First-principles data

MgTi2Ir2 (P4/mbm) | r2SCAN | mean atomic volume 16 Å³ per atom
La3BiSn4O14 (R-3m) | r2SCAN | electron band mass 0.56 m₀
Sr2PtAu3In4 (P-4m2) | r2SCAN | ħω_p (intraband, unscreened) 4.94 eV | smallest eigenvalue of the unscreened plasma frequency tensor 3.60 eV | lowest plasmon energy 10.82 eV | plasmonic figure of merit −ε′/ε″ at 633 nm 1.0 | absorptance averaged over the solar spectrum in the opaque limit 30 % | daylight transmission at 10 nm thickness 33 %
monoclinic Li2Cr2O7·2H2O (Cc) | r2SCAN | hull distance 23 meV per atom | cohesive energy Ec 4.28 eV per atom | crystal density 2.16 g/cm³ [lab value: Li2Cr2O7(H2O)2 (phase not stated): density 2.34 g/cm³ (303 K)]
triclinic Ga2Br2Cl (P-1) | r2SCAN+rVV10 | formation energy from the elements -0.9 eV per atom
monoclinic Li2UGeSe4 (P2/m) | r2SCAN | hull distance 41 meV per atom | cohesive energy Ec 3.99 eV per atom | crystal density 5.79 g/cm³ | ΔEf with SOC -1.165 eV per atom
NaBa3TaO6 (R-3c) | r2SCAN | electron DOS mass mde 2.3 m₀ | effective conduction band density of states (300 K) 8.6e+19 cm⁻³ | energy offset of the second conduction band from the first 0.44 eV | mh* 4.8 m₀ | hole density-of-states effective mass 11 m₀ | 300 K effective density of valence-band states NV 9.3e+20 cm⁻³
La4MgCo (F-43m) | r2SCAN | Bader partial charge averaged over La sites 0.60 e | Bader partial charge averaged over Mg sites -0.60 e | Bader partial charge averaged over Co sites -1.65 e